DFT results

r2SCAN gives Rh7Ir3 in C2/m a states at the Fermi level per eV per atom of its element (Rh 4d) of 1.08 and a states at the Fermi level per eV per atom of its element (Ir 5d) of 1.06.
r2SCAN gives ZrCd in P4/nmm a bulk modulus of 87 GPa.